## Ca2NiZn7 [C222]
MS0 results
remark: doubtful
D(E) averaged from about 0.4 eV below to about 0.4 eV above E_F: 0.430 states/eV per atom

## CoFe₂Ni₄ [R3m]
GGA-PBEsol results
D(E) averaged from about 0.4 eV below to about 0.4 eV above E_F: 1.267 states/eV per atom
spin polarization ratio near the Fermi energy: -43.70 %
highest spin moment of any atom: 2.397 μ_B

## Te₄Ti₅ [I4/m], neutral titanium vacancy (12-fold site), simulation box of 27 atoms
revTPSS results
D(E) averaged from about 0.4 eV below to about 0.4 eV above E_F: 0.883 states/eV per atom

## Li₂Tl [Cmcm], indium dopant on a thallium site, 1/12 substitution
GGA-PBEsol results
D(E) averaged from about 0.4 eV below to about 0.4 eV above E_F: 0.289 states/eV per atom

## D019 SnTi₃ [P6₃/mmc], lithium dopant on a tin site, 1/6 substitution
r2SCAN meta-GGA results
D(E) averaged from about 0.4 eV below to about 0.4 eV above E_F: 1.053 states/eV per atom

## CuGaLa [P31m], magnesium dopant on a copper site (next to 3 Ga and 6 La), 1/18 substitution
r2SCAN meta-GGA results
D(E) averaged from about 0.4 eV below to about 0.4 eV above E_F: 0.551 states/eV per atom

## ordered W₀.₆Mo₀.₄Si₂ [I4/mmm], antimony dopant on a silicon site (site 2 of 5), with 2.5% antimony
r2SCAN meta-GGA results
D(E) averaged from about 0.4 eV below to about 0.4 eV above E_F: 0.106 states/eV per atom

## cubic CTi, sulfur dopant on a carbon site, 1/27 substitution
r2SCAN meta-GGA results
D(E) averaged from about 0.4 eV below to about 0.4 eV above E_F: 0.171 states/eV per atom

## Ir₃RhSr₂ [R-3m], neutral strontium vacancy, simulation box of 24 atoms
GGA-PBEsol results
D(E) averaged from about 0.4 eV below to about 0.4 eV above E_F: 1.116 states/eV per atom

## Ir₃Ru [P4/mmm], gold dopant on an iridium site (next to 8 Ir and 4 Ru), 1/24 substitution
r2SCAN meta-GGA results
D(E) averaged from about 0.4 eV below to about 0.4 eV above E_F: 0.896 states/eV per atom

## FeB-type TiSi [Pnma]
r2SCAN meta-GGA results
D(E) averaged from about 0.4 eV below to about 0.4 eV above E_F: 0.373 states/eV per atom

## Ga₂Ti₅Zn [C2/m]
HSE06 hybrid DFT results
D(E) averaged from about 0.4 eV below to about 0.4 eV above E_F: 0.657 states/eV per atom

## CuF₅PdRb [Imma], neutral palladium vacancy, simulation box of 32 atoms
vdW-DF2 results
D(E) averaged from about 0.4 eV below to about 0.4 eV above E_F: 0.321 states/eV per atom
spin polarization ratio near the Fermi energy: -20.08 %
total spin magnetic moment of the cell: 1.105 μ_B
highest spin moment of any atom: 0.731 μ_B

## Pd₅Ti₃ [P4/mmm], cadmium dopant on a titanium site (next to 10 Pd and 4 Ti), 1/12 substitution
r2SCAN+rVV10+SOC results
D(E) averaged from about 0.4 eV below to about 0.4 eV above E_F: 0.737 states/eV per atom

## Al₅CoTaTi₃ [P4mm]
AM05 results
D(E) averaged from about 0.4 eV below to about 0.4 eV above E_F: 0.724 states/eV per atom

## CP₃S₄Y₈ [R-3m], boron dopant on a sulfur site (site 1 of 2), 1/8 substitution
HSE06 hybrid DFT results
D(E) averaged from about 0.4 eV below to about 0.4 eV above E_F: 0.157 states/eV per atom